Computed values

GaAlAsSb (R3m), (0001) plane strained biaxially by -3%; PBEsol; volume: 24.7 Å³ per atom
Hf3Te2 (I4/mmm); RPA@r2SCAN; formation energy: -0.65 eV per atom
W3Se2Te4 (P-6m2), -2.4% uniaxial strain along [0001], other dimensions held; r2SCAN+rVV10; energy relative to the unstrained cell: 2.163 meV/atom; uniaxial stress, positive in tension: -1.267 GPa
LiTa2NbO8 (Cm); PBEsol; mean electronic relative permittivity: 4.660; long-wavelength refractive index (mean over directions): 2.159
Nb4N5 (I4/m), under uniaxial strain of +1.5% in the [100] direction, other dimensions fixed; HSEsol; density of states within about 0.2 eV of the Fermi level: 0.157 states/eV per atom; energy relative to the unstrained cell: 4.535 meV/atom; uniaxial stress, positive in tension: 8.648 GPa
Ca2ZnNi2 (C2/m); LDA; density of states within about 0.4 eV of the Fermi level: 0.553 states/eV per atom
Zn2Ge (Fm-3m); HSE06; density of states within about 0.2 eV of the Fermi level: 0.156 states/eV per atom; mean Fermi velocity: 10.69 10⁵ m/s; shear modulus (Hill average): 26.12 GPa; Young's modulus (Hill average): 69.42 GPa; elastic constant C11: 91.88 GPa; elastic constant C12: 55.43 GPa
TiTeHI (R3m); LDA; electron effective mass: 0.68 electron masses